DFT results

formula; space group; system; method; remark; result
CdS; P6_3mc; deformation-type intrinsic stacking fault (I2) on (0001), with a periodicity of 47 Å; HSE06 on r2SCAN geometries; -; "theoretical bandgap narrowing 0.023 eV; valence band edge shift with respect to the perfect crystal 0.006 eV; CBM shift relative to the perfect crystal -0.016 eV; theoretical band gap of the unfaulted crystal 2.194 eV"
gaseous AlMeI2; -; name: diiodo(methyl)aluminium; PBE0-D3(BJ)//ωB97X-D3(BJ); not checked against measurements; "EA_adiab 1.29 eV; anion vertical detachment energy 2.22 eV"
Si-terminated C54-TiSi2(111) surface with one Si atom at 4.4 Å depth replaced by Pt; -; axes chosen so that a < b < c; RPBE on rescaled rev-vdW-DF2 geometries; "the same calculation in rev-vdW-DF2 missed its lab check on pure metals; the clean surface is partly reconstructed"; energy to replace one silicon atom with platinum using the elemental solids as reservoirs 0.22 eV
diamond (C); -; Al_C center, lowest-energy configuration for each charge state; DD-r2SCAN; -; "charge-state transition level (0/−) referenced to the VBM 1.02 eV; pressure coefficient of ε(0/-1) − EV 0 meV/GPa; ∂(E_CBM − ε(0/-1))/∂P 5 meV/GPa"
Ni2Si; Pnma; Ni_Si center; RPBE + dilute-defect thermodynamics with r2SCAN vibrations; not checked against measurements; "log10 of the equilibrium defect concentration per lattice site at 400 °C in the stoichiometric crystal -6.6; log10 of the equilibrium defect concentration per lattice site at 400 °C with 0.2 at.% excess Ni -2.7; log10 of the equilibrium defect concentration per lattice site at 400 °C with 0.2 at.% excess Si -18.2"
the gas-phase silylation Zn(C2H5)2 + Si2H6 → Zn(C2H5)(SiH3) + SiH3CH2CH3; -; -; PBE0-D3(BJ)//ωB97X-D3(BJ); not checked against measurements; reaction enthalpy ΔHr (298 K) -41.9 kJ mol⁻¹
MoF6 adsorbed on Mo(110) precovered with 3.6 CH3 per nm²; -; 1.12 nm² cell; rev-vdW-DF2; "this method missed its lab check on clean surfaces; it may split as it lands"; "E_ads (negative if bound) -2.74 eV; weakening of adsorption relative to the clean surface (positive if weaker) -0.15 eV"
amorphous SiO2 with 4.1 OH per nm²; -; trimethoxy(phenyl)silane adsorbed, 1.45 nm² cell; optB88-vdW//r2SCAN+rVV10; "not checked against measurements; one patch of a glass that a learned potential made; the slab has a lower form"; molecular ΔE_ads (negative for binding) -1.76 eV
a-InGaZnO (In:Ga:Zn = 1:2:1); -; "O atom (bonded to 1 In and 3 Zn; 3.40 Å from the defect) at interstitial H (charge +1; as a hydroxyl; nearest metals Ga at 2.5 Å, Ga at 2.5 Å, In at 2.6 Å, Ga at 2.9 Å and Ga at 3.3 Å)"; LAK on r2SCAN geometries; "such values missed their lab check; a learned potential made the glass"; NQCC C_Q for ¹⁷O -2.48 MHz
dissociation AlH(Me-amd)* → AlH* + Me-amd* on the Al/Rh-terminated RhAl(110) surface; -; Me-amd: N,N'-dimethylacetamidinate; harmonic transition-state theory on rev-vdW-DF2; "this method missed its lab check on barriers; a much lower path may exist; DFT didn't follow the whole path"; "base-10 logarithm of the forward reaction rate constant in s⁻¹ at 200 °C -10.9; base-10 logarithm of the forward reaction rate constant in s⁻¹ at 300 °C -7.2; base-10 logarithm of the forward reaction rate constant in s⁻¹ at 400 °C -4.6; log₁₀(k_−1/s⁻¹), reverse step, per site with θ = 1 for each reacting adsorbate, T = 300 °C 2.9"
(CH3)3CNH adspecies on the Al termination of Al3Ta(110); -; -; r2SCAN+rVV10//rev-vdW-DF2; the same calculation in rev-vdW-DF2 missed its lab check; formation energy referenced to gas-phase CH4, NH3 and H2 1.57 eV
a-InGaZnO (In:Ga:Zn = 1:1:4); -; O atom (bonded to 1 In, 1 Ga and 2 Zn at 1.90 to 2.17 Å), quenched structure 1, no defects; DFT-r2SCAN; "such values missed their lab check; a learned potential made the glass"; "NQCC C_Q for ¹⁷O -2.15 MHz; electric-field-gradient (EFG) asymmetry η 0.79"
the reaction Ru(MeCp)2* + O* → Ru(MeCp)* + cyclo[C(CH3)(O)CHCHCHCH]* on Ru(0001); -; -; r2SCAN+rVV10//rev-vdW-DF2; "the same calculation in rev-vdW-DF2 missed its lab check; only an estimate, as no saddle converged"; activation barrier with respect to the separately adsorbed reactants 1.05 eV
wurtzite Al0.67Sc0.33N with Si on 2.08% of the cation sites and C on 2.08% of the anion sites; -; σ = 0, single SQS configuration, Al31Sc16SiCN47; r2SCAN+rVV10; not checked against measurements; "lattice parameter a 3.264 Å; cell length c 4.984 Å"
TiN; Fm-3m; under (110)[1-10] shear, all other stress components relaxed; DFT-r2SCAN; -; "strain normal to the shear plane at 1.4% shear strain 0.0 %; strain normal to the shear plane at 3.5% shear strain 0.2 %; strain normal to the shear plane at 7% shear strain 0.6 %; strain normal to the shear plane at 10.5% shear strain 1.5 %"
OSG (SiCOH) with one methyl group per three Si atoms (modeled as Si30C10O55H30); -; reaction Si-CH3 + H2O → Si-OH + CH4 of one molecule with one Si-CH3 bond, at one 1.83 Å bond picked as typical, with the attacked Si bonded to O at 1.61, O at 1.62, O at 1.64 and C at 1.83 Å, and the leaving C to 3 H and 1 Si at angles of 110°, 111° and 112° to the bond; PBE0-D3(BJ) on r2SCAN+rVV10 geometries; the glass is a bond-switching model; "theoretical electronic gap of the cell at k = 0 before the gas molecule enters 8.00 eV; theoretical Γ-point electronic gap of the cell in the initial state (molecule in place, not yet reacted) 7.69 eV; theoretical Eg (Γ point, TS) 7.54 eV; theoretical supercell band gap at Γ in the product state 7.98 eV"